Computed values

formula	space group	method	remark	energy relative to the R3m structure [meV/atom]
3C-silicon carbide	F-43m	TPSS	doubtful: it includes the strain energy of another functional's geometry	-0.26